- VO2F (vanadium dioxyfluoride) (No. 144): r²SCAN shifted to the HSE06 gap direct absorption onset at α = 1 μm⁻¹ 3.51 eV, computed absorption threshold measured from the band-gap energy 0.02 eV, direct absorption onset at α = 10 μm⁻¹ 3.78 eV, α at 589 nm (direct transitions only) 0.00 per μm, limiting efficiency of a 0.5-micrometre-thick solar cell based on the direct absorption spectrum 1.2 %
- Sc4GeTe3 (No. 65): r2SCAN K0 69 GPa
- Y4Fe2In5 (No. 10): r2SCAN distance between nearest iron atoms 2.34 Å, distance between the nearest yttrium and iron atoms 2.91 Å, distance between the nearest iron and indium atoms 2.92 Å, distance between nearest indium atoms 3.00 Å
- TiV6Fe2 (No. 12): r2SCAN Ti 3d PDOS per atom integrated over occupied states 3.0, centroid of the occupied Ti 3d PDOS (EF = 0) -1.84 eV, V 3d PDOS per atom integrated over occupied states 4.0, centroid of the occupied V 3d PDOS (EF = 0) -1.62 eV, Fe 3d PDOS per atom integrated over occupied states 6.9, centroid of the occupied Fe 3d PDOS (EF = 0) -2.22 eV
- HfZrO4 (P21): r2SCAN bulk modulus B 213 GPa
- Ti6AuIn (No. 200): r2SCAN net magnetization 0.00 Bohr magnetons per atom
- RaBe2Si2O7 (No. 31): r²SCAN shifted to the HSE06 gap direct absorption onset at α = 1 μm⁻¹ 7.83 eV, computed absorption threshold measured from the band-gap energy 0.54 eV, direct absorption onset at α = 10 μm⁻¹ 8.64 eV, α at 589 nm (direct transitions only) 0.00 per μm, limiting efficiency of a 0.5-micrometre-thick solar cell based on the direct absorption spectrum 0.0 %
- Y3Ni7Al2 (No. 166): r2SCAN 400–700 nm absorption cross section per volume of a sphere in water in the small-particle limit 19 μm²/μm³, 700–1350 nm absorption cross section per volume of a sphere in water in the small-particle limit 4.5 μm²/μm³
- Y2ScMgC (No. 123): r2SCAN 400–700 nm absorption cross section per volume of a sphere in water in the small-particle limit 16 μm²/μm³, 700–1350 nm absorption cross section per volume of a sphere in water in the small-particle limit 7.0 μm²/μm³
- Ca2MgRh4P3 (No. 115): r2SCAN average partial charge on calcium by Bader partitioning 1.40 e, average partial charge on magnesium by Bader partitioning 1.57 e, average partial charge on rhodium by Bader partitioning -0.67 e, average partial charge on phosphorus by Bader partitioning -0.57 e
- AgIn4Bi (No. 12): r2SCAN CIE L* 92, a* coordinate in CIELAB color space 0.00, b* 1, C* value in CIELAB color space 1
- MgPd4Ag (No. 12): r2SCAN plasma frequency 4.76 eV, root mean square (RMS) electron velocity on the Fermi surface 5.46 ×10⁵ m/s, bulk resistivity × electron mean free path 13.8 ×10⁻¹⁶ Ω m², smallest intraband plasma frequency 4.08 eV, largest principal plasma frequency 5.64 eV, product of bulk resistivity and mean free path (ρ0λ) along the optimal axis 10.8 ×10⁻¹⁶ Ω m²
- RbNaCa2I6 (R3): r²SCAN+rVV10 E_f -1.71 eV atom⁻¹
- Y2WCoSi2C (Cm): r2SCAN Y 4d PDOS at EF (states/eV/Y atom) 0.67, W 5d PDOS at EF (states/eV/W atom) 0.95, Co 3d PDOS at EF (states/eV/Co atom) 0.92, Si 3p PDOS at EF (states/eV/Si atom) 0.19, C 2p PDOS at EF (states/eV/C atom) 0.17
- K3Rh2Cl9 (No. 194): r²SCAN+rVV10 V/N 24.6 Å³ per atom
- CaPd2Ga (No. 166): r2SCAN magnitude of e²qQ/h at the Pd site 131 MHz, highest ν_NQR(Pd) 39.3 MHz, electric field gradient Vzz at Ga 10.8 ×10²¹ V/m², EFG asymmetry parameter η at the Ga site 0.00, magnitude of e²qQ/h at the Ga site 44.8 MHz, highest ν_NQR(Ga) 22.4 MHz